cadmium mercury zinc selenide (CdHgZn$_{3}$Se$_{5}$) (R3m) was studied in DFT-r2SCAN, where its hole mass (harmonic mean over directions) equals 0.239 m_e. Within mBEEF, V4FeS4 (I4/m) is found to have a density of states within about 0.2 eV of the Fermi level of 0.583 states/eV per atom, a spin polarisation near the Fermi level of 2.82 % and a largest spin moment on one atom of 2.334 μB. Within SCAN, YCrRh$_{6}$ intermetallic (P4/mmm) (remark: doubtful: it includes the strain energy of another functional's geometry) is found to have an energy of formation of -0.30 eV/atom. zinc yttrium tin nitride (ZnY$_{2}$SnN$_{4}$) (I-42m) was studied in MS0, where its mean electron mass equals 0.22 m_e. Ni2Cu (P-3m1) (+0.75% biaxial strain in the (0001) plane) was studied in LDA (VWN), where its density of states within about 0.2 eV of the Fermi level equals 1.394 states/eV per atom, its mean Fermi velocity equals 2.399 10⁵ m/s, its spin polarisation near the Fermi level equals -66.55 % and its largest spin moment on one atom equals 0.448 μB. Within rMS-RPBEl, Ir$_{4}$In$_{3}$Pb$_{3}$ intermetallic (P2/m) is found to have a density of states within about 0.2 eV of the Fermi level of 0.408 states/eV per atom. Within DFT-PBEsol, Ta2MnSe4 (C2/m) (spins parallel) is found to have a net moment of 0.64 μB/atom. Within DFT-r2SCAN, Al3GeN (Pm-3m) (at 12 GPa) is found to have a volume of 12.5 Å³/atom. Within MACE-MPA-0+D3(BJ) (machine-learned potential), BiPOS$_{2}$ (P4/nmm) is found to have a lowest optical phonon at the zone centre (negative if imaginary) of -331.4 cm⁻¹. Within PET-OMat-S (machine-learned potential), Cd$_{7}$Cu intermetallic (Fmmm) (remark: without LO-TO splitting) is found to have a top optical phonon of 138 cm-1. Within r2SCAN+rVV10, Ti$_{3}$Pd$_{3}$Ge$_{2}$Si (Imm2) (remark: doubtful: it includes the strain energy of another functional's geometry) is found to have an energy of formation of -0.69 eV/atom. Within rVV10, C$_{7}$H$_{7}$ClN$_{2}$O (P-1) is found to have a volume of 9.9 Å³/atom. Within DFT (LDA), lithium calcium silver chloride (LiCa$_{2}$AgCl$_{6}$) (R3) is found to have a volume of 22.4 Å³/atom. GaIn$_{4}$AsSb$_{4}$ (R3m) was studied in DFT-r2SCAN, where its lattice constant a equals 4.525 Å, its lattice constant c equals 55.46 Å, its density equals 5.526 g/cm³ and its mean distance to the nearest neighbour equals 2.744 Å. PtBr$_{2}$I$_{2}$ (Cmmm) was studied in r2SCAN+D3(BJ), where its energy of formation equals -0.52 eV/atom. Within SevenNet-0 (machine-learned potential), CaCoRuGe2 (C2) is found to have a transverse speed of sound in a polycrystal of 2.174 km/s and an elastic Debye temperature of 279.9 K. MnMo intermetallic (P4/nmm) was studied in BEEF-vdW (remark: not the ground state), where its energy of formation equals 0.11 eV/atom. C$_{9}$H$_{5}$N (P-1) was studied in rVV10, where its theoretical smallest direct gap equals 2.850 eV. lithium niobate-type MgTiO$_{3}$ was studied in DFT-PBEsol, where its hole mass (harmonic mean over directions) equals 1.872 m_e, its shear modulus (Hill average) equals 84.05 GPa, its Young's modulus (Hill average) equals 216.6 GPa, its elastic constant C11 equals 318.5 GPa and its elastic constant C12 equals 128.3 GPa. Co$_{2}$NiAl intermetallic (Fm-3m) (+1.6% uniaxial strain along [111], other dimensions held) was studied in PBEsol+DMFT, where its largest lasting moment of a d shell in the paramagnet equals 0.582 μB, its largest instantaneous moment of a d shell equals 1.475 μB and its mass enhancement of the quasiparticles equals 2.028. Within DFT-PBEsol, NbCu$_{3}$ intermetallic (Pm-3m) is found to have a density of states within about 0.2 eV of the Fermi level of 1.673 states/eV per atom, a mean Fermi velocity of 1.974 10⁵ m/s and a spin polarisation near the Fermi level of -5.51 %. NaBrF$_{6}$ (R-3m) was studied in DFT-PBEsol, where its hole mass (harmonic mean over directions) equals 4.056 m_e. silver copper aluminum selenide (AgCuAl$_{2}$Se$_{4}$) (Amm2) was studied in DFT-HSE06, where its theoretical band gap equals 1.77 eV. Within DFT-r2SCAN, TaNi3 (Pmmn) (-1.5% biaxial strain in the (001) plane, other dimensions held) is found to have a density of states within about 0.2 eV of the Fermi level of 0.567 states/eV per atom, an energy relative to the unstrained cell of 10.01 meV/atom and a mean in-plane stress, positive in tension of -8.902 GPa.